Within r2SCAN meta-GGA, orthorhombic ScFeIr (Imma) is found to have a magnetization M of 0.85 Bohr magnetons per atom. monoclinic Ag₂CdSiSe₂S₂ (C2) was studied in r2SCAN+rVV10, where its K0 equals 56 GPa. Within r2SCAN meta-GGA, tetragonal SrCu₄Sn₂ (I4/mcm) is found to have a formation enthalpy of -0.23 eV atom⁻¹. monoclinic Sc₂Ni₂Ge (C2/c) was studied in r2SCAN meta-GGA, where its theoretical VBM–CBM gap equals 0.00 eV.